DFT results

* RuB2 (Pmmn, no. 59), Au incorporated on the Ru sublattice, site fraction 1/8: revTPSS electronic DOS in a window of about ±0.4 eV centered on the Fermi energy 0.350 states/eV per atom
* L12 YAl3: GGA-PBEsol electronic DOS in a window of about ±0.4 eV centered on the Fermi energy 0.330 states/eV per atom
* Zr2Mo2C3Si (P6_3mc, no. 186), Al incorporated on the Si sublattice, 16.7% Al substitution: r²SCAN+D3(BJ)-ATM electronic DOS in a window of about ±0.4 eV centered on the Fermi energy 0.341 states/eV per atom
* YBaCuFeO5 (P4mm, no. 99): GGA-PBEsol (remark: doubtful) electronic DOS in a window of about ±0.4 eV centered on the Fermi energy 0.279 states/eV per atom, spin polarisation of the electronic states near the Fermi level -20.91 %
* Al4N2SbP (Pm, no. 6): GGA-PBEsol electronic DOS in a window of about ±0.4 eV centered on the Fermi energy 0.130 states/eV per atom
* PtNi2Cu2Al5 (P3m1, no. 156), neutral Al on the Cu site (next to 7 Al, 3 Cu and 1 Pt), cell size N_atoms = 30: GGA-PBE electronic DOS in a window of about ±0.4 eV centered on the Fermi energy 0.279 states/eV per atom
* TiMoN (P31m, no. 157), neutral N-site vacancy (site 2 of 2), cell size N_atoms = 27: GGA-PBE electronic DOS in a window of about ±0.4 eV centered on the Fermi energy 0.582 states/eV per atom
* ZrNb2CN2 (C2/m), Sc substituting for Zr, 1 in 5: GGA-PBEsol electronic DOS in a window of about ±0.4 eV centered on the Fermi energy 0.387 states/eV per atom
* Pd2Si (P-62m), Ge substituting for Si (site 1 of 2), 5.56% Ge: r²SCAN electronic DOS in a window of about ±0.4 eV centered on the Fermi energy 0.203 states/eV per atom
* Li2AgIn2 (R3m), neutral Li-on-In antisite (next to 4 Ag, 3 In and 7 Li), 35-atom cell: revTPSS electronic DOS in a window of about ±0.4 eV centered on the Fermi energy 0.236 states/eV per atom
* ZrAlB4 (Pmmm, no. 47), biaxially strained by +1% in the (001) plane ({10-10} in parent hexagonal indices): GGA-PBE electronic DOS in a window of about ±0.4 eV centered on the Fermi energy 0.173 states/eV per atom
* Sr4HfNb3O12 (P-1, no. 2): GGA-PBEsol electronic DOS in a window of about ±0.4 eV centered on the Fermi energy 0.240 states/eV per atom, ΔE_mix vs. Pnma SrHfO3 and Pnma SrNbO3 17.73 meV per atom
* InGaNSb (R3m, no. 160): PBE+D3 electronic DOS in a window of about ±0.4 eV centered on the Fermi energy 0.231 states/eV per atom
* Ta2NbAl9 (C2/m, no. 12), neutral N interstitial defect, cell size N_atoms = 36: GGA-PBE electronic DOS in a window of about ±0.4 eV centered on the Fermi energy 0.216 states/eV per atom
* alpha-ThSi2-type LaSi2: revPBE electronic DOS in a window of about ±0.4 eV centered on the Fermi energy 0.488 states/eV per atom
* Ti6BSn2 (P-62m), Sb substituting for Sn, 1 in 6: GGA-PBE electronic DOS in a window of about ±0.4 eV centered on the Fermi energy 0.773 states/eV per atom
* SnPtSe4 (P-3m1, no. 164), I incorporated on the Se sublattice (next to 3 Sn), site fraction 1/16: PBE+D3(BJ) electronic DOS in a window of about ±0.4 eV centered on the Fermi energy 0.264 states/eV per atom
* In2PSb (R3m): r²SCAN electronic DOS in a window of about ±0.4 eV centered on the Fermi energy 0.041 states/eV per atom
* rock-salt HfN, Sc incorporated on the Hf sublattice, site fraction 1/16: GGA-PBE electronic DOS in a window of about ±0.4 eV centered on the Fermi energy 0.300 states/eV per atom
* NbWCN (Pmm2, no. 25): GGA-PBE electronic DOS in a window of about ±0.4 eV centered on the Fermi energy 0.126 states/eV per atom
* pyrite-type PdSe2: GGA-PBEsol electronic DOS in a window of about ±0.4 eV centered on the Fermi energy 0.558 states/eV per atom
* In4P2NSb (Pmm2), Sn substituting for In (next to 2 N), 6.25% Sn: GGA-PBE electronic DOS in a window of about ±0.4 eV centered on the Fermi energy 0.185 states/eV per atom
* TaWMo2P4 (Cm, no. 8), neutral native P interstitial, cell size N_atoms = 24: GGA-PBE electronic DOS in a window of about ±0.4 eV centered on the Fermi energy 0.466 states/eV per atom
* VAl (P-6m2): DFT-LDA electronic DOS in a window of about ±0.4 eV centered on the Fermi energy 0.817 states/eV per atom
* filled skutterudite LaFe4Sb12, neutral B interstitial defect, cell size N_atoms = 34: GGA-PBEsol electronic DOS in a window of about ±0.4 eV centered on the Fermi energy 0.268 states/eV per atom, spin polarisation of the electronic states near the Fermi level 4.23 %
* RuCu2Al6 (Cmmm, no. 65), Pb incorporated on the Al sublattice (next to 2 Cu and 2 Ru), 4.17% Pb substitution: GGA-PBEsol electronic DOS in a window of about ±0.4 eV centered on the Fermi energy 0.433 states/eV per atom
* Ti2CN (P4/mmm, no. 123), neutral N-site vacancy, cell size N_atoms = 32: PW91 electronic DOS in a window of about ±0.4 eV centered on the Fermi energy 0.296 states/eV per atom
* Co5Pd (Cm, no. 8): WC electronic DOS in a window of about ±0.4 eV centered on the Fermi energy 0.921 states/eV per atom, spin polarisation of the electronic states near the Fermi level -64.01 %, largest single-site spin moment (m_max) 1.730 Bohr magnetons
* Mg2Ni3Ga (R-3m, no. 166), neutral Ga-site vacancy, cell size N_atoms = 24: GGA-PBEsol electronic DOS in a window of about ±0.4 eV centered on the Fermi energy 0.668 states/eV per atom
* C15 Laves phase BaPd2 (Fd-3m), Ag substituting for Pd, 1 in 16: SCAN (remark: doubtful) electronic DOS in a window of about ±0.4 eV centered on the Fermi energy 0.301 states/eV per atom
* AuCu3Sn4 (P2/m, no. 10), neutral Sn on the Cu site (site 1 of 3), cell size N_atoms = 32: r²SCAN electronic DOS in a window of about ±0.4 eV centered on the Fermi energy 0.336 states/eV per atom
* Si2GeSn (P3m1, no. 156): LAK electronic DOS in a window of about ±0.4 eV centered on the Fermi energy 0.065 states/eV per atom